DFT results

When the Ta-Mo compound TaMo$_{2}$ (#63) is calculated with AM05 (remark: doubtful: it includes the strain energy of another functional's geometry), the formation energy is -0.11 eV/atom.
When the Ca-Ni-In-Zn compound CaNi$_{2}$InZn$_{2}$ (#164) is calculated with vdW-DF2, the formation energy is -0.23 eV/atom.
When Ga$_{3}$AlAsSb$_{2}$P (#6) is calculated with DFT-HSE06, the formation energy is -0.37 eV/atom.
When Sc$_{2}$ZnSiO$_{6}$ (#146) is calculated with RPA@r2SCAN, the formation energy is -3.10 eV/atom.
When the strontium platinum oxide Sr$_{2}$PtO$_{4}$ (#65) is calculated with DFT (LDA) (remark: doubtful: it includes the strain energy of another functional's geometry), the formation energy is -2.19 eV/atom.
We ran DFT-HSE06 on the Mg-Ta-Nb-Pt compound Mg$_{3}$Ta$_{2}$NbPt$_{6}$ (#65) and found that its formation energy is -0.88 eV/atom.
When ZrNb3C4 (I4/mmm) is calculated with DFT-r2SCAN, the formation energy is -0.79 eV/atom.
We ran PET-MAD-S 1.6 (machine-learned potential) on the gallium tin sulfide Ga$_{2}$SnS (#122) and found that its formation energy is -0.23 eV/atom.
We ran SCAN+rVV10 on Zr3SnO (Pm-3m) and found that its formation energy is -1.37 eV/atom.
When europium dicarbide (#139) is calculated with DFT-r2SCAN, the formation energy is -0.28 eV/atom. As measured, EuC2 (phase not stated) has a formation enthalpy of -38.3 kJ/mol (298 K).
When LiIr2Ge2 (I4/mmm) is calculated with MACE-MPA-0 (machine-learned potential), the formation energy is -0.35 eV/atom.
When Nb2C (P-3m1) is calculated with MACE-MPA-0 (machine-learned potential), the formation energy is -0.53 eV/atom. In the lab, Nb2C (β) shows a formation enthalpy of -195 kJ/mol (298.15 K).
We ran DFT-PBEsol on Al4NPBi2 (Pm) and found that its formation energy is -0.20 eV/atom.
When RhAlI6 (C2) is calculated with vdW-DF3-opt2 (remark: doubtful: it includes the strain energy of another functional's geometry), the formation energy is -0.83 eV/atom.
When orthorhombic Cl4F4KRb3 (Amm2) is calculated with WC (remark: doubtful: it includes the strain energy of another functional's geometry), the formation energy is -1.99 eV/atom.
We ran DFT-r2SCAN on SnAs$_{2}$S$_{2}$Te$_{2}$ (#160) (remark: doubtful: it includes the strain energy of another functional's geometry) and found that its formation energy is -0.05 eV/atom.